{"formula": "Ag3AuS2", "sg": "R-3m", "xc": "DD-r²SCANH with spin-orbit coupling", "calculated band gap [eV]": 3.1}